Calculated properties

Crystal	Case	Theory	Remark	Result
cyclo[C(CH2CH3)CH2CH2CH2CH2CH]* + * → cyclo[C(CH2CH3)CH2CH2CH2CHCH]* + H* over Ru(10-11)	-	harmonic transition-state theory on rev-vdW-DF2	this method missed its lab check on barriers	log10 of the forward rate constant in s⁻¹ (200 °C) 12.5; log10 of the forward rate constant in s⁻¹ (300 °C) 12.6; log10 of the forward rate constant in s⁻¹ (400 °C) 12.6; log10 of the backward rate constant in s⁻¹ (300 °C, per site at unit coverages) 5.5; log10 of the reaction probability per collision from the gas (300 °C) 0.0
the reaction MoOCl4* → MoOCl3* + Cl* on Mo(110) precovered with 10.7 O per nm²	1.12 nm² cell	harmonic transition-state theory on rev-vdW-DF2	this method missed its lab check on clean surfaces' barriers; the layer rearranges into a higher form than its reference, and a lower one may exist; a pose with a barely broken bond is lower; an adsorbed state may be short-lived; it may split as it lands; the layer has a lower arrangement that the search missed; the barrier may be far too high, as the path may not begin at the reactant's lowest pose; a lower path, on which other bonds change too, may exist; may be too fast, as any rise to the separated fragments isn't counted	log10 of the forward rate constant in s⁻¹ (200 °C) 7.2; log10 of the forward rate constant in s⁻¹ (300 °C) 8.1; log10 of the forward rate constant in s⁻¹ (400 °C) 8.7